First-principles data

With r2SCAN+rVV10, we obtain for the band of the bend of SiH bonded to Ge and two Si (mixed with the motion of the slab's own bonds; the lower in wavenumber of 2 such; one mode per cell) at the reacting site after the step SiH2* → SiH* + H* (bridging neighbouring atoms of two dimers in one row (Si and Ge)) on otherwise bare Si(001)-2×1 (2.4 nm² cell) (remark: not checked against measurements; this method's intensities are noisy on Si and Ge, and weak ones by twofold or more; the product may have lower forms) an infrared intensity (per cell, field normal to the surface) of 0.1 km/mol.
Calculations on the band of the bend of OH bonded to Si (the lower in wavenumber of 2 such; one mode per cell) at the reacting site before the step O-H* + O-Hf(C5H5)(NMe2)2* → (O)2Hf(C5H5)(NMe2)* + HNMe2 (earlier: HfCp(NMe2)3 binds at O-H and loses NMe2 as HNMe2) on amorphous SiO2 with 4.1 OH per nm² (1.5 nm² cell) with PBEsol (remark: not checked against measurements; one small patch, and a learned potential made the glass; rough, from few k-points) yield an infrared intensity (per cell, summed over both in-plane directions) of 31 km/mol.